At the r2SCAN+rVV10 level, a surface Ru atom (bonded to H and 9 Ru, and to Si of the adsorbate; 0.1 Å above the adsorbate-free surface's top heavy atom; one of 4 alike) beside reacted Si2H6 (split into H2Si2 (on Ru) and 4 × H (on Ru)) on bare Ru(0001) (coverage 0.99 per nm²) (remark: other products may be lower) shows a bond length d(Ru-H) of 1.80 Å, a shortest Ru–Ru bond of 2.62 Å, a maximum bond distance r_max(Ru–Ru) of 2.83 Å and a ruthenium–silicon bond distance to the adsorbate of 2.36 Å.